Calculated properties

Q: What does r²SCAN give for CdZn3O4 (space group Cm, no. 8) (cell parameters taken from MgZn3O4)?
A: The average distance from each atom to its closest neighbor is 1.945 Å and the mean distance d_avg of the 4 nearest atoms from the Cd site is 2.112 Å.